formula & system & functional & remark & result \\
\hline
amorphous Si3N4 surface with 4.3 NH2 nm⁻² and 4.3 NH nm⁻² & RuO4 adsorbed on a full inhibitor layer of hexafluoroacetylacetone (enol) (bound by Hhfac + NH2* → C5HO2F6* + NH3; 1.7 per nm²), A = 1.16 nm² per cell & r²SCAN+rVV10 & one patch of a glass that a learned potential made; the slab has a lower form & shortest distance from the molecule's O to the surface's Si 3.10 Å; height of the precursor's Ru above the undisturbed layer's top heavy atom -1.7 Å; net Bader charge of the adsorbed molecule -0.18 e \\
amorphous SiO2 with 4.1 F per nm² & Mo(CO)6 adsorbed, 1.45 nm² cell & r²SCAN+rVV10 & one patch of a glass that a learned potential made; the slab has a lower form & shortest distance from the molecule's O to the surface's Si 3.16 Å; net Bader charge of the adsorbed molecule 0.00 e \\